DFT results

Within PET-OMat-S+D3(BJ) (machine-learned potential), MgCd4Se5 in Cm is found to have a formation energy of -0.68 eV/atom.